* amorphous InGaZnO<sub>4</sub>, O atom (neighbours Ga at 1.85 Å (which has 4 O), Zn at 2.10 Å (4 O), Zn at 2.14 Å (5 O), In at 2.22 Å (4 O); 2.32 Å from the defect) at an O vacancy (charge 0; the missing O was bonded to 2 In, 1 Ga and 1 Zn; nearest metals In at 2.0 Å, In at 2.1 Å, Ga at 2.4 Å, Zn at 2.4 Å and In at 3.2 Å): LAK ΔSCF on r2SCAN geometries (remark: not checked against measurements; a learned potential made the glass) ΔE<sub>B</sub>(O 1s) with respect to the pristine-film O average 0.02 eV
* alpha-quartz SiO<sub>2</sub>, P-Ga pair (P<sub>Si</sub>–Ga<sub>Si</sub>), charge 0, atom: O with 1 P at 1.49 Å and 1 Ga at 1.90 Å, 1.5 Å from the defect: r2SCAN ΔSCF (remark: such values missed their lab check) ΔE<sub>B</sub>(O 1s) relative to the perfect crystal 0.29 eV, O 1s BE shift due to initial-state effects, relative to the perfect lattice 0.51 eV, final-state contribution to the O 1s core-level shift relative to the perfect crystal -0.22 eV